DFT results

Bi2Te3 (R-3m), P substituting for Te (3-fold site), 1 in 21 by r2SCAN+D3(BJ)-ATM → calculated widest gap near the Fermi level 0.497 eV, calculated gap between filled and empty levels 0.000 eV; vs observed: undoped Bi2Te3 (tetradymite-type, R-3m): band gap = 0.13 eV (300 K)
Ga4Se3S (P3m1), neutral Ga vacancy (site 4 of 4), 32-atom cell by PBE+D3(BJ) (remark: doubtful: the moment doesn't fit the electron count, so bands are partly filled on this k-mesh) → calculated widest gap near the Fermi level 0.608 eV, calculated gap between filled and empty levels 0.000 eV